We ran RPBE//r2SCAN+rVV10 on the reaction P (second layer) + Si (top layer) → P (top layer) + Si (second layer) (direct exchange between the top two layers; the two bonded atoms swap places directly, with no adatom or vacancy to help) on clean Si(001)-2×1, strained by +3.0% in its plane (2.51 nm² cell) (remark: not checked against measurements; a bare dimer is flat rather than buckled in some state; on this stretched face a flat dimer may be lower) and found that its activation energy is 1.28 eV.
When cyclo[CCHCHCHCH] adsorbed on Al-terminated γ-TiAl(110) is calculated with optB88-vdW//rev-vdW-DF2 (remark: the same calculation in rev-vdW-DF2 missed its lab check), the formation energy relative to CH4(g) and H2(g) is 5.81 eV.
We ran PBEsol on randomly distributed N interstitials in CoSi in #198 (12.0 defects per 100 lattice sites) (remark: run without spin, though such a defect may be magnetic; not fully relaxed) and found that its electronic density of states at the Fermi energy, N(E_F) is 0.40 states/(eV atom).
We ran r2SCAN on an H atom (of a hydroxyl; nearest O at 0.987 and 1.75 Å; its O has Zn at 2.01 Å (which has 4 O), Ga at 2.04 Å (5 O), Zn at 2.23 Å (5 O)) at interstitial H (charge +1; as a hydroxyl; nearest metals In at 2.5 Å, Zn at 2.5 Å, Zn at 2.5 Å, Ga at 2.7 Å and Ga at 3.0 Å) in non-crystalline In–Ga–Zn oxide with [In]:[Ga]:[Zn] = 3:1:2 (remark: such values missed their lab check, which had only other elements; a learned potential made the glass) and found that its quadrupolar coupling C_Q(²H) is 0.224 MHz and its η (EFG) is 0.09.
When Hf-O bond breaking by HF2⁻(aq) in HfO2 modeled as a Hf(OH)3-OHf(OH)3 cluster (no further explicit waters, etchant at 1 mol/L, a path on which the metal first binds the new group) is calculated with PBE0-D3(BJ)/SMD//B3LYP-D4 (remark: this method missed its lab check; includes the metal's uptake of water; the metal may hold too few waters; with so few waters the separated reactants lie too high, so the etchant seems too reactive; forms with a further bridge, which can be much lower, were left out), the relative free energy of the product complex (PC) at 25 °C, with the sum of the isolated reactants set to zero is -62.2 kJ/mol.
We ran r2SCAN+rVV10 on P21/c ZrO2 with 6.25% of the cations replaced by Gd, charge-balanced by O vacancies at 1.56% site concentration (ε_xx = ε_yy = +1% referred to the polar phase's (111) plane, this phase's own lowest-energy orientation, one SQS realization, Zr30Gd2O63) and found that its volume per cation is 34.00 Å³ and its in-plane film stress, averaged over the two in-plane directions (tensile > 0) is -4.7 GPa.
We ran r2SCAN on a substitutional H on an O site in amorphous indium gallium oxide (In/Ga = 2/1) (remark: a learned potential made the glass; not checked against measurements; leaves out levels buried in the valence band; some of its traps are shallow in r2SCAN, and may ionise in a larger cell) and found that its inter-site standard deviation of the occupied defect-state Kohn-Sham eigenvalue, charge -1 is 0.30 eV.
When an Al atom (in C4H10Al; bonded to 2 C, and to 2 N of the surface) of the adsorbed product of the step N-H* + AlEt3 → N-AlEt2* + C2H6 on AlN(10-10) fully covered with Al-NH2 and N-H groups (one NH2 per top Al, one H per top N) (surface coverage 1.08 nm⁻²) is calculated with r2SCAN ΔSCF on r2SCAN+rVV10 geometries (remark: its lab check passed, but had no case like this; the product may have lower forms), the Al 2p3/2 core-level shift with respect to the substrate line is -0.35 eV, the Al 2p3/2 initial-state shift vs. the substrate line is -0.57 eV and the final-state (screening) contribution to the Al 2p3/2 binding energy shift from the substrate line is 0.22 eV.
When interstitial Mn in diamond cubic Si in #227 (total magnetization (μB): 4 for q = +1, 3 for q = 0) is calculated with DD-r2SCAN, the mass-weighted lattice relaxation ΔQ between the +1 and 0 charge states is 1.13 amu^½ Å and the maximum atomic displacement between charge states +1 and 0 is 0.08 Å.
We ran PBEsol on rescaled r2SCAN geometries (VASP) on Si substituting for Sc at the (111) antiphase boundary in Al3Sc in #221 (displacement vector 1/2[1-10]) (remark: not checked against measurements; the reference site may not be converged) and found that its segregation energy at the site closest to the fault plane (negative = bound) is -0.936 eV.
We ran CCSD(T)//ωB97X-D3(BJ) on the gas-phase dissociative electron attachment e⁻ + InCl(NEtMe) → In(NEtMe) + Cl⁻ (remark: not checked against measurements) and found that its minimum energy thermochemically required for the reaction at 0 K is -1.21 eV.
We ran r2SCAN+rVV10 on the etch step *WF3 + *F → WF4(g) (the W is an adatom, and takes F from the terrace) on W(110) at a terrace loading of 8.0 F/nm² (simulation cell with a 1.13 nm² cross-section parallel to the surface) (remark: not checked against measurements; a higher saddle may lie on the way) and found that its activation energy is 1.00 eV and its reverse barrier from the adsorbed products is 0.85 eV.
We ran ωB97M-V//ωB97X-D3(BJ) on the gas-phase dissociative ionization e⁻ + TaF5(PH3) → TaF4(PH3) + F⁺ + 2 e⁻ (remark: not checked against measurements) and found that its minimum energy thermochemically required for the reaction at 0 K is 23.57 eV.
When the aqueous cleavage of the Ti-O bond of Ti(OH)3-OSi(OH)3 (a cluster model of a silicate of Ti) by HF2⁻ (3 further explicit waters, etchant at 1 mol/L, an alternative to the lowest path found, a path on which the metal first binds the new group) is calculated with r2SCAN-D4/SMD//B3LYP-D4 (remark: this method missed its lab check; the metal has fewer neighbors than in many solids, so may react far more easily than its film; the metal may hold too few waters; ωB97M-V's barriers on metals are below measured ones; forms with a further bridge, which can be much lower, were left out), the ΔG‡(25 °C, largest rise from reactants or any earlier minimum) is 55.4 kJ/mol.
We ran rev-vdW-DF2 on the reaction CH3CH2OH* → CH3CHOH* + H* on Ir(111) precovered with 11.6 F per nm² (1.03 nm² cell) and found that its carbon-hydrogen distance in the activated complex (bond being broken) is 1.65 Å, its modulus of the imaginary harmonic frequency of the transition structure on a rigid slab is 491 1/cm, its Bader charge on the adsorbate in the transition state (net) is 0.48 e and its ZPE difference between transition state and initial state is -0.11 eV.
We ran r2SCAN+rVV10 on rev-vdW-DF2 geometries on an ordered monolayer of the thiol C11H24S (R-SH → RS* + ½ H2, R = undecyl) on clean Cu(100) (Γ = 5.26 molecules nm⁻², 2/cell) (remark: this kind of calculation missed its lab check; without the metal adatoms that real thiolates bind; such changes were mostly too negative) and found that its WF shift vs. uncoated substrate is -1.61 eV.
When O-deficient site (V_O) with 2 H added, close to the a-HfO2/a-InGaZnO4 interface (z = 0.0 Å into amorphous HfO2, with z = 0 at interface 1) is calculated with HSE06 (remark: one site in one model; includes a wider rearrangement of the stack; a lower structure may be missing; the passivant doesn't stay bonded at the defect; its depth differs with its charge; not checked against measurements), the −ΔE for the capture of 2 free H atoms, E_F at the VBM of a-InGaZnO4 is 10.94 eV, the E_b relative to 2 free H atoms (positive if bound), E_F at midgap of a-InGaZnO4 is 8.31 eV and the E_bind(2 H) referenced to free atoms, positive for binding, at E_F = E_C of a-InGaZnO4 is 5.69 eV.
When Mo((CH3)3CN)2(N(CH3)2)2 adsorbed on Si-terminated hexagonal MoSi2(10-11) is calculated with detailed balance with unit sticking on rev-vdW-DF2 (remark: this method missed its lab check on binding energies; some starts fell apart, so it may be short-lived), the log10 of the thermal desorption rate constant k_des in s⁻¹ at 200 °C is 0.6, the log10 of the thermal desorption rate constant k_des in s⁻¹ at 300 °C is 4.7 and the log10 of the thermal desorption rate constant k_des in s⁻¹ at 400 °C is 7.5.
When a Ga atom (bonded to 5 O at 1.87 to 1.96 Å) in amorphous indium-gallium oxide (1:2 In:Ga) (defect-free, melt-quenched sample 2) is calculated with r2SCAN (remark: such values missed their lab check; a learned potential made the glass), the C_Q(⁷¹Ga) is -11.0 MHz and the η (EFG) is 0.51.
When POBr⁺ → PBr⁺ + O (gas phase) is calculated with ωB97M-V//ωB97X-D3(BJ) (remark: not checked against measurements), the dissociation energy (T = 0 K) is 4.71 eV.
We ran transition-state theory on HSE06-D3(BJ)//r2SCAN+rVV10 on the reaction O-H* + Hf(NMe2)4 → O-Hf(NMe2)3* + HNMe2 (Hf(NMe2)4 = tetrakis(dimethylamido)hafnium) at a full inhibitor layer of hexamethyldisilazane (bound by SiMe3(NHSiMe3) + H* → SiC3H9* + SiC3H11N; 2.5 per nm²) on a-HfO2 with a surface OH coverage of 6.7 per nm² (surface cell area 1.19 nm², p = 10 Pa) (remark: not checked against measurements; one patch of a glass that a learned potential made; the top may be a constrained point on the way into the layer; with estimated vibrations) and found that its Arrhenius activation energy E_a with the adsorbed state as initial state, T = 250 °C is 1.52 eV, its log10 k_fwd (k_fwd in s⁻¹, adsorbed reactant) at 250 °C is -4.9 and its log10 of the reaction probability at 250 °C is -16.2.
We ran HSE06 on B on Si's site in α-quartz SiO2 in P3221 (net spin 2 μB at charge +1 and 1 μB at charge 0, in a metastable form at charge +1) (remark: the same atoms are lower as another defect; such energies were too low in their lab check) and found that its photon energy of vertical emission on electron capture at charge +1, if radiative is 6.45 eV and its vertical absorption energy for exciting a valence band electron to the defect at charge +1 is 1.37 eV.
When SiH2Br2(ads) on Mo(110) is calculated with detailed balance with unit sticking on RPBE//rev-vdW-DF2 (remark: the same calculation in rev-vdW-DF2 missed its lab check on binding energies; some starts fell apart, so it may be short-lived), the log10 of the thermal desorption rate constant k_des in s⁻¹ at 200 °C is -0.5, the log10 of the thermal desorption rate constant k_des in s⁻¹ at 300 °C is 2.5 and the log10 of the thermal desorption rate constant k_des in s⁻¹ at 400 °C is 4.5.
When gas-phase NH2 elimination from Bi(NH2)3⁻ yielding Bi(NH2)2⁻ is calculated with ωB97M-V//ωB97X-D3(BJ) (remark: not checked against measurements; the ion is at best metastable; a dipole-bound anion wouldn't show in this basis), the dissociation energy (T = 0 K) is 1.30 eV.